DFT results

crystal; space group; system; functional; calculated Eg [eV]; measured
NaH2N; Pmmn; -; HSE06; 3.48; -
SrCoS2O8; C2/m; same cell size and shape as BaCoS2O8; HISS; 6.54; -
ordered Sn0.25Si0.75; Cmcm; -; HSE06; 0.82; -
LaCuO2; P63/mmc; -; OFR2; 2.50; -
stannite Cu2HgSiTe4; I-42m; +0.8% uniaxial deformation along [100]; PBE0+SOC; 1.24; -
B1 MgSe; -; -1.5% uniaxial deformation along [111]; SCAN+rVV10; 2.31; unstrained MgSe (zinc blende, F-43m): band gap = 4.05 eV (300 K)
Cd2GeS4; I-42m; same cell size and shape as Co2GeS4; HSE06; 2.83; -
Pd3AgCu2; P4/mmm; -; HISS+SOC; 0.00; -
Al7As2Sb5; R3m; -; PBEsol; 0.36; -
Hf4CN3; P-3m1; same cell size and shape as Nb4CN3; r2SCAN; 0.00; -
RbICl2; P63/mmc; -; WC; 2.18; -
ordered K1.25Li0.75O; P-43m; -; r2SCAN; 2.59; -
TiVZn4; P4/mmm; -; HSEsol+SOC; 0.00; -
BaSrMg; Imma; same cell size and shape as BaCaMg; PBEsol; 0.00; -
R-Nb2O5; C2/m; +2% uniaxial strain along [010], other dimensions held; HSE06; 3.64; unstrained Nb2O5 (amorphous): band gap = 3.4 eV
Li4Rh4PbSi3; I4mm; -; r2SCAN+SOC; 0.00; -
InVO4; I41/a; -; GW (G₀W₀@r2SCAN); 3.22; -
Ti3AuN; Pm-3m; biaxially strained by +3% in the (001) plane, cell otherwise fixed; LDA; 0.00; -
SrCu2O4; Pmna; -; HSE06; 2.30; -
CrIr5; P-62m; -; PBEsol; 0.00; -
LiCuGa2Se4; I-42m; same cell size and shape as LiCuAl2Se4; PBEsol; 0.55; -
LaAlSi; P-6m2; -; HISS; 0.00; -
Al6P2AsSb3; P3m1; (11-20)-plane biaxial strain: -3%; HSE06; 0.50; -
NbZr5C6; P-3m1; -; r2SCAN+SOC; 0.00; -